Ga3ZnZr2 (R-3m) was studied in r²SCAN, where its electrons per atom (filled shells, Ga 4p) equals 2.5 and its band centre from the Fermi level (filled shells, Ga 4p) equals -3.80 eV.

Within r²SCAN, MnPtAl (P63/mmc) (remark: metallic, and in good metals electrons carry most of the heat) is found to have an electronic thermal conductivity by Wiedemann Franz at 300 K (PBEsol) of 56 W/(m K), a bulk over shear modulus of 2.80, a longitudinal sound speed of 4.68 km/s, a transverse sound speed of 2.30 km/s, a mean sound speed of 2.59 km/s, a Debye temperature of 313 K and a minimum lattice thermal conductivity of 0.85 W/(m K).

Within r²SCAN, ZrTa2Ru (Immm) is found to have an interband ε2 (0.5 eV) of 25, an interband ε2 (0.75 eV) of 19, an interband ε2 (1 eV) of 28, an interband ε2 (1.25 eV) of 32, an interband ε2 (1.5 eV) of 34 and an interband ε2 (2 eV) of 35.

Within r²SCAN, YSc2Pd4Ga (R-3m) is found to have a nearest neighbours (Pd–Ga) of 2.54 Å, a nearest neighbours (Sc–Pd) of 2.71 Å and a nearest neighbours (Y–Pd) of 3.01 Å.

PbRbS4Ta (P2_1/m) was studied in r2SCAN+rVV10, where its energy above hull equals 18 meV/atom, its cohesive energy equals 4.64 eV/atom, its density equals 4.89 g/cm³ and its formation energy with spin-orbit coupling equals -1.084 eV/atom.

GaPdSm (Pnma) was studied in r²SCAN, where its colour CIELAB (L*) equals 77, its colour CIELAB (a*) equals 4, its colour CIELAB (b*) equals 9 and its colour CIELAB (C*) equals 10.

Ru2Si (C2/m) was studied in r²SCAN, where its elastic constant (C44) equals 136 GPa, its elastic constant (C55) equals 144 GPa, its elastic constant (C66) equals 169 GPa, its elastic constant (C15) equals -33.3 GPa, its elastic constant (C25) equals -14.0 GPa and its elastic constant (C35) equals 1.9 GPa.

C4H3BF2LiNO4 (Pnma) was studied in r2SCAN+rVV10, where its shear modulus equals 7.0 GPa, its Young's modulus equals 18.4 GPa, its Poisson ratio equals 0.32, its density equals 1.76 g/cm³, its hydrostatic bulk modulus equals 16.4 GPa and its universal anisotropy index equals 1.2.

Cu4GaY (Cmmm) was studied in r²SCAN, where its nearest neighbours (Cu–Cu) equals 2.51 Å, its nearest neighbours (Cu–Ga) equals 2.51 Å and its nearest neighbours (Y–Cu) equals 2.87 Å.

AlCrO3 (R-3) was studied in r2SCAN+U, where its quadrupole coupling size (Al) equals 2.23 MHz, its highest NQR line (Al) equals 0.668 MHz, its field gradient Vzz (O) equals -4.30 ×10²¹ V/m², its field gradient's asymmetry (O) equals 0.37, its quadrupole coupling size (O) equals 2.66 MHz and its highest NQR line (O) equals 0.778 MHz.

Ge2In3IrMg3 (P-62m) was studied in r²SCAN, where its mean Bader charge (Mg) equals 1.58 e, its mean Bader charge (Ir) equals -2.14 e, its mean Bader charge (In) equals 0.20 e and its mean Bader charge (Ge) equals -1.59 e.

Ga2IrPdSr (P4/nmm) was studied in r²SCAN, where its nearest neighbours (Ir–Ga) equals 2.48 Å, its nearest neighbours (Pd–Ga) equals 2.54 Å and its nearest neighbours (Sr–Ir) equals 3.33 Å.